formula, space group, system, method, formation enthalpy [eV]
Al7InAs8, "Pmm2, #25", "neutral arsenic on the aluminum site (site 3 of 5), 32-atom cell, chemical potentials of the pure elements", DFT (r2SCAN), 2.63